{"formula": "Ag7CuF12", "sg": "P-1", "xc": "r2SCAN+U", "calculated minimum direct band gap [eV]": 0.18}